First-principles data

## the gas-phase dissociative electron attachment e⁻ + TaCl(OMe) → Ta(OMe) + Cl⁻
PBE0-D3(BJ)//ωB97X-D3(BJ) results
remark: not checked against measurements; a ground state's spin is unsure
thermochemical threshold at 0 K: 1.90 eV